## CsAgF₂ [R3̄m, #166]
PW91 results
remark: doubtful
hole conductivity effective mass (directional harmonic mean): 2.667 m_0